Calculated properties

Formula & Case & Theory & Remark & Result \\
\hline
α-cristobalite SiO2(101) with 4.9 single silanols per nm² & C atom (in C3H9O4Si; bonded to 3 H and Si) of the adsorbed product of the step O-SiMe2(OMe)* + O3 → O-SiMe(OMe)(OOOMe)* (earlier: SiMe2(OMe)2 binds at O-H and loses OMe as MeOH), coverage 0.61 per nm² & HSE06 ΔSCF on r²SCAN+rVV10 geometries & its lab check passed, but had no case like this; the product may have lower forms & core-level C 1s binding energy (from the vacuum level of the adsorbate-free surface, calibrated to one measured line) 290.35 eV \\
pristine AlN(10-10) & intact adsorbed TaCl5, adsorption density 1.08 nm⁻² & r²SCAN on r²SCAN+rVV10 geometries & partly dissociated, with a bond stretched by over 18%; at best metastable, as a reacted form is lower & shift of the vacuum level by the adsorbate (relative to the adsorbate-free surface) 1.00 eV \\
amorphous Ga-Zn oxide (Ga:Zn = 1:1) & O atom (bonded to 2 Ga and 1 Zn; 2.83 Å from the defect) at an O vacancy holding two H (charge +2; as one H on metal and a hydroxyl; the missing O was bonded to 2 Ga and 1 Zn; nearest metals Ga at 1.9 Å, Ga at 1.9 Å, Ga at 3.5 Å, Zn at 3.8 Å and Ga at 3.8 Å) & LAK on r²SCAN geometries & such values missed their lab check; a learned potential made the glass; includes a lasting rearrangement of the glass; the sign means little, as η is near 1 & quadrupole coupling C_Q of ¹⁷O -4.58 MHz \\
Ru(10-10) with 1.1 Cl per nm² on its terrace & etch step *RuO + *Cl → RuOCl(g) (the Ru is an adatom, and takes Cl from the terrace), 0.92 nm² cell & r²SCAN+rVV10 & not checked against measurements; r2SCAN+rVV10's magnetism here may be an artefact & reaction energy (to the adsorbed products, before desorption) -0.04 eV; reaction energy (to the adsorbed product in its lowest form found) -0.43 eV \\